ZnNaRbTe₂ (space group C2/m)
functional: r2SCAN+rVV10
static dielectric constant: 7.0

Be₄MgS₅ (space group P2₁)
functional: DFT-r2SCAN
static dielectric constant: 7.3

SrCO₃ (space group R3m)
functional: DFT-r2SCAN
static dielectric constant: 7.8
experiment: SrCO3 (strontianite): static permittivity 8.85 (at 167 kHz)

Al₃Li₄Si₃O₁₂Br sodalite
functional: r2SCAN+rVV10
static dielectric constant: 5.0

CaPO₃F (space group P2₁/m)
functional: DFT-r2SCAN
static dielectric constant: 6.5

langasite-type TaGa₃Ba₃Si₂O₁₄
functional: DFT-r2SCAN
static dielectric constant: 11.9

LuCsS₂ (space group P6₃/mmc)
functional: DFT-r2SCAN
static dielectric constant: 11.5

KN₃ (space group R3̄m)
functional: r2SCAN+rVV10
static dielectric constant: 4.0
experiment: KN3 (I4/mcm): static permittivity 6.9

wolframite-type TaGaO₄
functional: DFT-r2SCAN
static dielectric constant: 21.3

Mg₂Ba₂SeS₃ (space group Cm)
functional: r2SCAN+rVV10
static dielectric constant: 14.4

SrN₃Cl (space group P2₁/m)
functional: r2SCAN+rVV10
static dielectric constant: 7.6

BeNa₂KF₅ (space group I4/mcm)
functional: DFT-r2SCAN
static dielectric constant: 6.6

Pd₂NaS₃ (space group P6₃mc)
functional: r2SCAN+rVV10
static dielectric constant: 14.6

InPbCl₃ (space group R3c)
functional: r2SCAN+rVV10
static dielectric constant: 26.4

Pt₂TlS₃ (space group P3̄m1)
functional: r2SCAN+rVV10
static dielectric constant: 19.0

Mg8H15F (space group Cm)
functional: DFT-HSE06
static dielectric constant: 4.8

cinnabar (HgS)
functional: r2SCAN+rVV10
static dielectric constant: 16.9
experiment: static permittivity 20 (cinnabar, at 1 MHz)

CuC₄N₃ (space group Cc)
functional: DFT-r2SCAN
static dielectric constant: 3.1

Ta₂O₄ICl (space group Amm2)
functional: DFT-r2SCAN
static dielectric constant: 71.4

Pa₃NaO₈ (space group Pm3̄m)
functional: r2SCAN+rVV10
static dielectric constant: 25.0

ZnNa₂Cl₄ (space group I4̄2m)
functional: DFT-r2SCAN
static dielectric constant: 6.1

ScCN₂F (space group Amm2)
functional: DFT-HSE06
static dielectric constant: 13.9

SnNa₄S₄ (space group P4̄2₁c)
functional: r2SCAN+rVV10
static dielectric constant: 7.6

3R-ZrCl2 (space group R3m)
functional: r2SCAN+rVV10
static dielectric constant: 9.2